First-principles data

Li at an interstitial site next to a Mg-on-Si substitution in alpha-quartz SiO2 (charge +1, spin 1, about C2 symmetry, nucleus: Si with 4 O at 1.60 to 1.63 Å, 3.69 Å from the atom with the most spin, mean of 2 alike) was studied in r²SCAN on HSE06 geometries (remark: the ground state is unsure; the isotropic part lacks core polarization), where its isotropic ²⁹Si hyperfine parameter A_iso equals 2.39 MHz and its b(²⁹Si) (A∥ = a + 2b) equals -0.20 MHz.